First-principles data

optB88-vdW predicts that Ba2NiP2 (I4/mmm) has a net magnetic moment of 0.25 μB per atom. GGA-PBEsol gives FePt₆Ni (No. 123) (+1% biaxial strain in the (001) plane) a net magnetic moment of 0.60 μB per atom.